Computed values

Formula & Space group & Case & Functional & Median mean free path of heat-carrying phonons [nm] & Median group speed of heat-conducting phonon modes [km/s] & Median heat-carrier lifetime [ps] \\
\hline
In2ZnTe3S & #1 & temperature: 300 K & r²SCAN+rVV10 & 79 & 1.7 & 41 \\